At the ωB97M-V//ωB97X-D3(BJ) level, gaseous WOBr3 (name: tribromooxotungsten) shows a weight of W-centered 5d orbitals in the vertical-ionization hole orbital of 60 %, a weight of Br-centered 4p orbitals in the vertical-ionization hole orbital of 34 % and an RMS radius of the orbital vacated by vertical ionization of 1.8 Å.

At the ωB97M-V//ωB97X-D3(BJ) level, gaseous WCl3(OH) (name: trichloro(hydroxo)tungsten) shows a weight of W-centered 5d orbitals in the vertical-ionization hole orbital of 63 %, a weight of Cl-centered 3p orbitals in the vertical-ionization hole orbital of 29 %, a weight of O-centered 2p orbitals in the vertical-ionization hole orbital of 4 % and an RMS radius of the orbital vacated by vertical ionization of 1.7 Å.

According to ωB97M-V//ωB97X-D3(BJ), gaseous WBr5 (name: tungsten pentabromide) has a weight of W-centered 5d orbitals in the vertical-ionization hole orbital of 62 %, a weight of Br-centered 4p orbitals in the vertical-ionization hole orbital of 36 % and an RMS radius of the orbital vacated by vertical ionization of 1.9 Å.

According to ωB97M-V//ωB97X-D3(BJ), gaseous W(O)H (name: hydridooxotungsten) has a weight of W-centered 5d orbitals in the vertical-ionization hole orbital of 44 %, a weight of W-centered 6s orbitals in the vertical-ionization hole orbital of 24 %, a weight of O-centered 2p orbitals in the vertical-ionization hole orbital of 15 %, a weight of H-centered 1s orbitals in the vertical-ionization hole orbital of 8 %, a share of the vertical-ionization hole orbital not accounted for by the isolated atoms' occupied shells of 9 % and an RMS radius of the orbital vacated by vertical ionization of 1.6 Å.